DFT results

1. amorphous In-Ga-Zn oxide (In:Ga:Zn = 1:3:2), Ga atom (neighbours O at 1.83, 1.84, 1.88 and 1.89 Å; nearest metal Zn at 2.89 Å; 4.05 Å from the defect) at an O vacancy holding one H (charge 0; as H on metal; the missing O was bonded to 1 In and 2 Ga; nearest metals Ga at 1.7 Å, In at 2.2 Å, Ga at 2.8 Å, Ga at 2.8 Å and Ga at 3.3 Å): LAK on r2SCAN geometries (remark: not checked against measurements; a learned potential made the glass; the isotropic part lacks core polarization; this form is never the stable one in HSE06) ⁶⁹Ga isotropic HFC constant 63.6 MHz, ⁶⁹Ga hyperfine tensor eigenvalue closest to zero 60.0 MHz, intermediate-magnitude principal value of the ⁶⁹Ga hyperfine tensor 60.3 MHz, principal value of A(⁶⁹Ga) with the largest magnitude 70.7 MHz
2. clean wurtzite ZnO(10-10), C atom (in C5HF6O2; bonded to 3 F and C; one of 2 alike) of reacted hexafluoroacetylacetone (enol) (split into C5HF6O2 (on Zn) and H (on O)), adsorbate coverage of 0.75 per nm²: r2SCAN+rVV10 (remark: other products may be lower) length of the shortest carbon–fluorine bond 1.33 angstrom, maximum bond distance r_max(C–F) 1.35 angstrom, carbon–carbon bond length 1.54 angstrom, Δz above the uppermost heavy atom of the adsorbate-free surface 3.1 angstrom
3. rhombohedral LaAlO3 [R-3c], Mn on Al's site, in its lowest form at each charge: hybrid DFT (HSE06) (remark: rough, as the host's stress is far from linear; the supercell may bias an open shell's anisotropy; not checked against measurements) dE_f/dε_∥ ((001) biaxial strain, tension positive, charge state -1, EF = E_VBM) -288 meV/%, formation energy strain slope, uniaxial tension ∥ [100], q = -1, EF − E_VBM = 0 -63 meV/%
4. monoclinic HfO2 [P21/c], complex formed by a La-on-Hf substitution and a F-on-O substitution, charge +1, spin 1/2, on the O site with 3 Hf at a mean 2.08 Å, about C1 symmetry, nucleus: Hf with 7 O at 2.01 to 2.32 Å, 2.11 Å from the atom with the most spin: DD-PBE0 on HSE06 geometries Voronoi atomic spin population ρ -0.013 electrons
5. Ir_Zr defect 4.3 Å beneath the Si-terminated (021) surface of ZrSi2, b > a > c: rev-vdW-DF2 height h of Ir above the top atoms of the bare surface -4.56 angstrom, off-site displacement of Ir 0.60 angstrom, Ir–Si NN distance 2.45 angstrom, QTAIM charge of Ir -1.27 e, greatest distance moved by a host atom 0.28 angstrom
6. wurtzite AlN with Ca on 8.33% of the cation sites and Zr on 8.33% of the cation sites, (0001) film at +3% biaxial strain, one quasi-random Al40Ca4Zr4N48 cell, uniform polarization reversal through the layered hexagonal structure: r2SCAN+rVV10 (remark: this method missed its lab check; real films switch at far lower fields) intrinsic switching field from the maximum slope of the energy path, forward 19.1 MV/cm, backward-switching intrinsic Ec, from the steepest gradient of the energy–polarization path 18.8 MV/cm
7. gas-phase reaction Si(CH3)4 + N2H4 → Si(CH3)3(NHNH2) + CH4: transition-state theory with Eckart tunneling on ωB97M-V//ωB97X-D3(BJ) (remark: this method missed its lab check on rates) log10 of the per-collision reaction probability at 100 °C in the high-pressure limit -33.6, log10 of the per-collision reaction probability at 200 °C in the high-pressure limit -27.5, log10 of the per-collision reaction probability at 300 °C in the high-pressure limit -23.5, log10 of the per-collision reaction probability at 400 °C in the high-pressure limit -20.6
8. cubic diamond (C), complex formed by Sn at a substitutional site and Al at a substitutional site, lowest-energy configuration for each charge state: hybrid DFT (HSE06) minimum principal component of the elastic dipole tensor, charge state +1, Fermi level at the valence band maximum (positive for expansion) 35.5 eV, middle of the three eigenvalues of the elastic dipole P, charge state q = +1, Fermi level pinned at the VBM, P > 0 for expansion 79.3 eV, largest elastic dipole eigenvalue at charge +1, Fermi energy at the valence-band maximum (positive if the lattice expands) 79.3 eV
9. reaction Sc(Me-amd)3* → Sc(Me-amd)2* + Me-amd* on Al/Sc-terminated Al3Sc(111) precovered with 2.0 Me-amd per nm², 2.03 nm² cell, Me-amd: N,N'-dimethylacetamidinate: r2SCAN+rVV10//rev-vdW-DF2 (remark: the same calculation in rev-vdW-DF2 missed its lab check on clean surfaces' barriers; the layer rearranges into a higher form than its reference, and a lower one may exist; any barrier to entering the layer is left out) energy of the activated complex relative to the reactant in the gas phase 0.32 eV
10. transition state of the gas-phase protolysis Ni(acac)2 + HI → Ni(acac)I + Hacac, triplet path; Hacac: acetylacetone (enol), acac: acetylacetonate: ωB97X-V breaking nickel–oxygen bond distance 1.96 angstrom, order of the breaking nickel-oxygen bond from Mayer analysis 0.85, breaking hydrogen–iodine bond distance 1.87 angstrom, order of the breaking hydrogen-iodine bond from Mayer analysis 0.66, d(Ni–I) of the forming bond 3.84 angstrom, Mayer bond order of the forming Ni-I bond 0.06
11. clean Ge(001) 2×1, reaction SnCl2(g) → SnCl2* (addition to dangling bonds; the Sn atom bridges the two sites) at the two atoms of one dimer (bare Ge and bare Ge), 2.56 nm² supercell: HSE06-D3(BJ)//r2SCAN+rVV10 (remark: not checked against measurements; one of the step's bonds has already formed) binding energy before reaction (negative if bound) -1.09 eV
12. gas-phase reaction SiH2FN(CH3)2 + HF → SiHF2N(CH3)2 + H2: ωB97X-D3(BJ) molar reaction entropy ΔrS at T = 298 K and p = 1 bar -18.0 J/(mol K), ΔZPVE from reactants to products -11.8 kJ/mol
13. N replacing one Si atom near the interface of the Si3N4/Si(001) stack after H addition, Si side of interface 1, d = 4.3 Å: hybrid DFT (HSE06) (remark: one site in one model; not checked against measurements) hydrogen binding energy (positive when bound, relative to the free atom) for a charge-conserving reaction at q = +1 1.91 eV, H detachment energy to a free atom (electron chemical potential at the Si valence band top, positive if bound) 2.40 eV
14. Al3 Ni2 [P-3m1], freestanding nanowire (growth direction [2-1-10], diameter 0.46 nm), 5 atoms per unit cell, composition Al3Ni2: RPBE on rescaled r2SCAN geometries (remark: this method missed its lab check on elements' work functions) work function Φ 3.94 eV
15. W [Im-3m], ordered alloy with Nb on 1 of 16 W sites, neutral W15Nb cell of symmetry Pm-3m, in tension along [100], other stresses relaxed: DFT (r2SCAN) interatomic distance for the most elongated W–W neighbor pair under 12.5% tensile strain 3.616 angstrom, interatomic distance for the most elongated W–W neighbor pair under 15% tensile strain 3.720 angstrom, interatomic distance for the most elongated W–W neighbor pair under 17.5% tensile strain 3.836 angstrom, interatomic distance for the most elongated W–W neighbor pair under 18.8% tensile strain 3.899 angstrom, interatomic distance for the most elongated W–W neighbor pair under 20% tensile strain 3.964 angstrom
16. zinc-blende ZnS(110) with one H2S per top-layer Zn, one in three split into SH and H, with adsorbed SiH2Cl2, coverage 0.82 × 10¹⁴ cm⁻², molecular state: HSE06-D3//r2SCAN+rVV10 (remark: not checked against measurements) E_ads (negative for stable adsorption) -0.53 eV